crystal  space group  system  functional  result
MgZnF4  P-421m  +2% biaxial strain in the (001) plane, other dimensions held  SevenNet-0+D3(BJ) (machine-learned potential)  E_strain 5.772 meV/atom; avg. in-plane stress (+ = tension) 3.792 GPa
Al2AsSb  P-4m2, No. 115  -  DFT-PBEsol  E_form -0.24 eV atom⁻¹
InGaAl2O6  R3, No. 146  (10-10)-plane biaxial strain: -3%  MACE-MPA-0 (machine-learned potential)  E_strain 20.26 meV/atom; avg. in-plane stress (+ = tension) -11.10 GPa
CaF2-type nickel disilicide  -  +2.4% [001] uniaxial strain  DFT-PBEsol  wavenumber of the lowest-lying optical phonon at the Brillouin zone centre (negative if imaginary) 305.4 cm⁻¹